DFT results

MgZn₃Se₄ (space group Cm), Cm atomic arrangement with 46% mixed pairs / DFT-PBEsol / formation energy per atom: -0.8 eV/atom
LiAu2F4 (space group Fd-3m) / WC / D(E) averaged from about 0.4 eV below to about 0.4 eV above EF: 1.359 states/eV per atom
Bi₂Ta₂O₇ (space group Fd3̄m) / PET-OMat-S (machine-learned potential) / polycrystalline longitudinal elastic wave velocity vl: 4.663 km/s / aggregate shear-wave velocity VS: 1.905 km/s / elastic-constant Debye temperature TD: 265.1 K
Sc₂Ni₂Ge₃ (space group Cmcm) / DFT-PBEsol / average volume per atom: 15 Å³ per atom
HfIr5Al4 (space group P4/mmm) / OFR2 / average volume per atom: 14 Å³ per atom
EuAgSeF (space group P4/nmm) / DFT-HSE06 / largest local spin magnetic moment μ_spin: 6.714 μB
Cd₃HgSeTe₃ (space group P3m1) / DFT-HSE06 / calculated band gap: 0.8 eV
Ni5Ag2Sn (space group I4/mmm), on the lattice of Ni5Cu2Sn / DFT-HSE06 / D(E) averaged from about 0.2 eV below to about 0.2 eV above EF: 0.281 states/eV per atom
Al₂B₄As₃PSb₂ (space group Cm), under uniaxial strain of +3% in the [010] direction / DFT-HSE06 / lattice constant a: 19.22 Å / b: 3.778 Å / c-axis lattice parameter: 6.310 Å / crystallographic density Dx: 4.564 g/cm^3 / average nearest-neighbor distance: 2.170 Å / shortest Sb–neighbor distance in the first coordination shell: 2.247 Å
Mg₄LaIn₃ (space group P4/mmm) / PET-OMat-S (machine-learned potential) / average volume per atom: 27 Å³ per atom
Hf2SnSe6 (space group P-31m) / rev-vdW-DF2 / bulk modulus B0: 32 GPa
In₃Sn (space group P6₃/mmc) / DFT-r2SCAN / average volume per atom: 27 Å³ per atom
MgV₂Se₄ (space group Fd3̄m) / DFT-r2SCAN / average volume per atom: 22 Å³ per atom
C14H24N2NiO15P4 (space group C2/c), at 0.5 GPa / M08-SO / magnetization M: 0.0 μ_B/atom
Ni₃Tl₂SeS (space group R3m), keeping the Pd₃Tl₂SeS lattice / DFT-r2SCAN / D(E) averaged from about 0.2 eV below to about 0.2 eV above EF: 0.869 states/eV per atom / elastic stiffness coefficient c11: 26.80 GPa / elastic stiffness coefficient c12: 22.38 GPa / elastic stiffness coefficient c13: 11.83 GPa / elastic stiffness coefficient c33: 22.90 GPa / elastic stiffness coefficient c44: 15.56 GPa
Ti₃Ru₄Ge₄ (space group Immm) / PET-OMAD-S (machine-learned potential) / isotropic shear modulus μ (Hill approximation): 64.43 GPa / VRH-averaged elastic modulus E: 173.1 GPa / Poisson's ratio from the Hill-averaged bulk and shear moduli: 0.343 / polycrystalline longitudinal elastic wave velocity vl: 5.691 km/s / aggregate shear-wave velocity VS: 2.780 km/s / elastic-constant Debye temperature TD: 375.5 K
Zr₂FeIr₂CoAl₂ (space group P4̄m2), keeping the Ti₂FeIr₂CoAl₂ lattice / PBEsol+DMFT / largest long-lived d-shell local moment in the paramagnetic state: 0.470 μB / highest instantaneous on-site magnetic moment of the d electrons: 1.607 μB / quasiparticle mass enhancement factor m*/mb: 1.611
Zn₆STe₅ (space group P3m1), -3% equibiaxial strain in (101̄0) / DFT-PBEsol / strain energy: 15.27 meV/atom / ⟨σ∥⟩ (tension positive): -3.043 GPa
Ag₅S₂Cl (space group C2/m) / mTASK / hole eff. mass (directional harmonic avg.): 0.927 m_0
ScSbSe3 (space group P21/m), -0.8% biaxial strain in the (001) plane / DD-r2SCANH / calculated band gap: 1.3 eV
Pt4Rh2NiAl7 (space group C2/m) / PET-OMat-S (machine-learned potential) / frequency of the lowest Γ-point optical mode (negative values denote imaginary frequencies): 64.89 cm⁻¹
Rb2AgCuTe2 (space group P-6m2), on the lattice of K2AgCuTe2 / DFT-r2SCAN / bulk modulus B0: 38 GPa
InGaMgO₄ (space group R3m) / SevenNet-l3i5 (machine-learned potential) / average volume per atom: 12 Å³ per atom
MnFePtNi (space group Pmmm) / DFT-PBEsol (remark: doubtful) / D(E) averaged from about 0.2 eV below to about 0.2 eV above EF: 1.268 states/eV per atom / mean magnitude of the group velocity on the Fermi surface: 2.734 10⁵ m/s / spin polarization P close to the Fermi level: 14.74 %
Cu₂CdGeTe₄ (space group I4̄) / MACE-MPA-0+D3(BJ) (machine-learned potential) / frequency of the lowest Γ-point optical mode (negative values denote imaginary frequencies): 42.94 cm⁻¹
FeCoAl (space group I4mm), keeping the FeCoGa lattice / DFT-HSE06 / D(E) averaged from about 0.2 eV below to about 0.2 eV above EF: 0.365 states/eV per atom / spin polarization P close to the Fermi level: -41.57 % / largest local spin magnetic moment μ_spin: 2.998 μB
La₅Nb₂O₁₂ (space group C2/m), under uniaxial strain of +1.5% in the [100] direction / DFT-PBEsol / D(E) averaged from about 0.4 eV below to about 0.4 eV above EF: 0.103 states/eV per atom / strain energy: 1.717 meV/atom / longitudinal stress in uniaxial tension (+) or compression (−): 2.483 GPa
TiW₂TaSi₄ (space group Pmm2) / DFT-r2SCAN / calculated band gap: 0.0 eV
Ti₅Pt₄Au (space group P4/mmm) / DFT-PBEsol / calculated band gap: 0.0 eV
Rb₂SrCaAsP (space group Pm), under uniaxial strain of +1.5% in the [100] direction / DFT-r2SCAN / average volume per atom: 37 Å³ per atom
H₂Ca₂O₃ (space group P3̄m1), under uniaxial strain of +0.8% in the [112̄0] direction / rev-vdW-DF2 / median optical transition energy: 9.452 eV / strain energy: 0.186 meV/atom / longitudinal stress in uniaxial tension (+) or compression (−): 0.885 GPa
YSc₄GaN₆ (space group P3m1), keeping the YSc₄InN₆ lattice / DFT-HSE06 / average nearest-neighbor distance: 2.275 Å / avg. NN distance at the Ga site (6 neighbors): 2.224 Å